{"formula": "AuAg2SiSe4", "sg": "I-42m, #121", "case": "point defect Sb_{Si}, 1-in-4 replacement", "xc": "r²SCAN", "lattice constant a [Å]": 5.853, "lattice constant c [Å]": 11.87, "mean distance from the doped site to its 4 nearest neighbours [Å]": 2.553, "change in volume per atom [%]": 2.287}
{"formula": "ordered CdS0.25Se0.5Te0.25", "sg": "Amm2, #38", "case": "point defect In_{Cd} (next to 2 S and 2 Se), 25% In doping", "xc": "r²SCAN", "lattice constant a [Å]": 4.619, "lattice constant b [Å]": 8.740, "lattice constant c [Å]": 12.12, "mean distance from the doped site to its 4 nearest neighbours [Å]": 2.718, "change in volume per atom [%]": 3.650}